Calculated properties

Al(dmap)(CH3) adsorbed on Al-terminated Ni2Al3(10-11), dmap: 1-dimethylamino-2-propoxide; optB88-vdW//rev-vdW-DF2 (remark: the same calculation in rev-vdW-DF2 missed its lab check); ΔE_form, energy zero set by solid Al and CH4, H2O, NH3 and H2 gases 1.68 eV
YAG (Y3Al5O12) (Ia-3d), Ba on Al's site, on the 24d site with 4 O neighbours at a mean 1.77 Å; r2SCAN; unpaired-electron count n_unp at a net charge of +1 0.0